Calculated properties

wurtzite AlN in P63mc, Li on Al's site next to Mg on Al's site, charge -1, spin 1, about Cs symmetry, nucleus: Al with 4 N at 1.87 to 1.91 Å, 5.0 Å from the atom with the most spin / HSE / e²qQ/h of ²⁷Al 5.62 MHz / ηQ 0.39 / integrated spin magnetization in the atom's Voronoi volume 0.000 electrons / site-projected net spin of s character (PAW sphere) -0.003 electrons / l = 1 component of the spin population in the atom's PAW sphere -0.005 electrons / atomic d spin population ρd (PAW sphere) 0.004 electrons